Computed values

Compound, Symmetry, Method, Remark, Enthalpy of mixing ΔH_mix from the P63mc end members BN and AlN [meV/atom]
Al3BN4, Cm, PBE+D3(BJ), doubtful: the cell and its end members may not have kept one structure, 228.1